DFT results

According to vdW-DF-cx, TaNb5AsP5 (P1) has a computed occupied-unoccupied gap of 0.000 eV.
According to WC, MnCu3Te4 (P-43m) has a V/N of 23.4 A^3/atom.
According to DFT-PBEsol, a Sn(Si) center in W2Mo4C5Si (P3m1) (1 of 4 replaced) has a substitution energy E_sub of 2.09 eV.
At the hybrid DFT (HSE06) level, the (101) surface of Nb5IrRh4 (P4/mmm) (8.4 Å film) (remark: doubtful) shows a mean density of states in a window of roughly ±0.2 eV centred on EF of 0.605 states/eV per atom.
At the HSEsol level, Hf2Ti2VSe10 (C2/m) shows a computed E_gap of 0.00 eV.
At the DFT-PBEsol level, CaPdAgSi2 (100) (I-4m2) (4.2 Å slab) (remark: doubtful) shows a mean density of states in a window of roughly ±0.2 eV centred on EF of 0.446 states/eV per atom.
According to DFT (r2SCAN), a Hg(Cd) center (site 3 of 8) in ordered CdS0.25Se0.75 (P3m1) (1 of 24 replaced) has an a of 4.296 angstrom, a lattice constant c of 28.02 angstrom, an average distance from the dopant site to its 4 nearest neighbors of 2.668 angstrom and a ΔV/V (per-atom volumes) of 0.121 %.
According to TM, PdAgZn2 (110) (Fm-3m) (8.7 Å slab) (remark: doubtful) has a mean density of states in a window of roughly ±0.2 eV centred on EF of 0.356 states/eV per atom.
At the DFT-PBEsol level, Sr2CeAu6Ge6 (Fmmm) shows a mass density of 10.36 g/cm3, a mean distance to the closest neighbouring atom of 2.706 angstrom, an a of 6.329 angstrom, a lattice parameter b of 10.35 angstrom, a lattice constant c of 18.92 angstrom and an average distance d_avg from Ce to the 16 nearest atoms of 3.387 angstrom.
At the optB88-vdW level, a (10-10) slab of Mn2Fe3Al4 (film thickness ~14 Å, plane indexed on the ordered lattice) shows a magnetic moment per atom of 0.90 μB/atom.
According to hybrid DFT (HSE06), the (11-20) surface of HgZn2S2Se (R3m) (7.9 Å film) has a computed E_gap of 2.36 eV.
According to vdW-DF3-opt2, ordered Mg0.4Cd0.6S0.6Te0.4 (Cm) has a computed occupied-unoccupied gap of 0.069 eV.